ωB97X-D3(BJ) gives the homogeneous gas reaction VCl4 + SiF2 → V(SiClF2)Cl3 (bond insertion) a d(V-Cl) for the reacting bond of reactant 1 of 2.12 angstrom, a V–Cl Mayer bond order in the first reactant (reacting bond) of 1.20 and an atomic charge of V in the first reactant from Hirshfeld population analysis of 0.34 e. LAK on r2SCAN geometries gives an O atom (bonded to 4 In; 3.27 Å from the defect) at interstitial H (charge -1; as H on metal; nearest metals In at 1.8 Å, In at 2.1 Å, Zn at 3.0 Å, In at 3.1 Å and In at 3.4 Å) in a-In–Ga–Zn–O with cation ratio In:Ga:Zn = 4:1:1 (remark: such values missed their lab check; a learned potential made the glass; usually not the lowest form at this charge) an electric quadrupole coupling constant C_Q of the O-17 nucleus of 2.29 MHz. HSE06 at r2SCAN's lattice gives a Ta–H defect pair (Ta_Zr–H_i) in m-ZrO2 (defect charge -1, C1 point symmetry) a length of the defect's H-Ta bond of 1.801 angstrom. DD-PBE0 on HSE06 geometries predicts that a N–Si defect pair (N_O–Si_Y) in C-type Y2O3 (charge -1, spin 1/2, on the Y site with 6 O at a mean 2.28 Å, about C1 symmetry, nucleus: Si with 3 O at 1.69 to 1.73 Å and 1 N at 1.74 Å, part of the defect, 3.77 Å from the atom with the most spin) (remark: this charge is never the stable one) has a net spin within the atom's Voronoi cell of 0.005 electrons. r2SCAN on r2SCAN+rVV10 geometries predicts that the reaction As-Se + H2 → As-H + H-Se of one molecule with one As-Se bond in non-crystalline As2Se3 (attack at the As of one AsSe3 unit, 2.42 Å bond taken as typical, leaving Se shared by 2 As with a bridging angle of 91°) (remark: the same calculation in r2SCAN+rVV10 missed its lab check on reaction energies; a learned potential made the glass; the attacked bond doesn't fully break) has a reaction energy relative to the gas-phase molecule and the pristine glass (negative = exothermic) of 1.13 eV. harmonic transition-state theory on RPBE//rev-vdW-DF2 predicts that the reaction Mo(C6H6)2* → Mo(cyclo[CCHCHCHCHCH])(C6H6)* + H* on Mo(321) precovered with 10.8 NH per nm² (1.67 nm² cell) (remark: an adsorbed state may be short-lived; it may split as it lands; may be too fast, as any rise to the separated fragments isn't counted; the reactant is unbound in this method, so this means little) has a log10 of the forward rate coefficient in s⁻¹ at 200 °C of 2.3, a log10 of the forward rate coefficient in s⁻¹ at 300 °C of 4.0 and a log10 of the forward rate coefficient in s⁻¹ at 400 °C of 5.3. r²SCAN gives P-doped InAs (F-43m, 2.8×10²⁰ cm⁻³, 1.56% of As sites substituted) (periodic neutral dopants, pristine r2SCAN+rVV10 cell) (remark: not checked against measurements) a mean linear strain ε_lin if the fixed-cell constraint were released of -0.052 %, a dopant-induced linear strain normalized to dopant density of -1.88 Å^3 and a theoretical strain-only band gap change ΔEg on doping of 0.009 eV. harmonic transition-state theory on RPBE//rev-vdW-DF2 gives Si2H6* scission to SiH3SiH2* + H* on Si-terminated CoSi2 (111) precovered by 4.0 C5H5 (Cp) nm⁻² (surface cell area 1.49 nm²) (remark: the layer has a lower arrangement that the search missed; the reactant is unbound in this method, so this means little) a log10 of the forward rate coefficient in s⁻¹ at 200 °C of -7.0, a log10 of the forward rate coefficient in s⁻¹ at 300 °C of -3.8 and a log10 of the forward rate coefficient in s⁻¹ at 400 °C of -1.5. LDA gives zinc blende AlN co-doped with 16.7% Sr and 16.7% Si on the cation sites (unstressed, disorder represented by a single Al32Sr8Si8N48 quasirandom cell) (remark: not checked against measurements) a lattice constant a of 4.485 angstrom. PBEsol on r2SCAN geometries gives the recoil ejection of O from the surface of bare tetragonal SrTiO3(001), TiO2-ended (kick along the outward normal to the O atom, which has 2 O-Sr and 2 O-Ti bonds to the surface and is outermost, 1.21 nm² cell at 0 K) (remark: not checked against measurements) an energy to remove a neutral O atom to infinity without relaxation of 9.06 eV. LAK on r2SCAN geometries gives an O atom (bonded to 2 In and 1 Ga; to 2 In and 2 Ga without the defect; 2.35 Å from the defect) at an O vacancy holding one H (charge -1; as H on metal; the missing O was bonded to 3 Ga; nearest metals Ga at 2.0 Å, Ga at 2.2 Å, Ga at 2.2 Å, Ga at 3.4 Å and In at 3.5 Å) in amorphous In-Ga oxide (In:Ga = 1:5) (remark: such values missed their lab check; a learned potential made the glass; it may ionize in a larger cell; metals trap two of the electrons, and in HSE06 such forms are almost never as stable as charge +1) an electric quadrupole coupling constant C_Q of the O-17 nucleus of -4.97 MHz. HISS predicts that V_O near the Al2O3/InAs(001) interface (In-terminated InAs) (1.8 Å into the amorphous Al2O3 from interface 2, the lower cation-terminated (001) face of InAs against Al2O3, at a site bonded to 3 Al) (remark: one site in one model; one charge is only metastable; the defect moves or rebonds away from this site; not converged with the cell's size; a lower structure may be missing; the same calculation in HSE06 missed its lab check) has a (+2/0) charge transition level above the VBM of InAs of 2.91 eV.